DFT (r2SCAN) run on tetragonal Ti8Cu3Ag [P4/mmm, tetragonal] finished: width of the hyperbolic region = 0.00 eV, mean ε2 over 800–2500 nm (interband only, no Drude term) = 40
DFT (r2SCAN) run on tetragonal HoRu4B4 [I41/acd, tetragonal] finished: interband part of Im ε(ω) at a photon energy of 0.5 eV = 35, interband part of Im ε(ω) at a photon energy of 0.75 eV = 21, interband part of Im ε(ω) at a photon energy of 1 eV = 29, interband part of Im ε(ω) at a photon energy of 1.25 eV = 35, interband part of Im ε(ω) at a photon energy of 1.5 eV = 31, interband part of Im ε(ω) at a photon energy of 2 eV = 28
DFT (r2SCAN) run on trigonal Y2Rh12Si7 [P-3, trigonal] finished: Re(ε) at 633 nm = -2.7, imaginary permittivity ε″ at 633 nm = 24
DFT (r2SCAN) run on Zn4GaSn [F-43m] finished: σ_abs/V for a small spherical nanoparticle in water at λ = 400–700 nm = 2.9 μm²/μm³, σ_abs/V for a small spherical nanoparticle in water at λ = 700–1350 nm = 0.76 μm²/μm³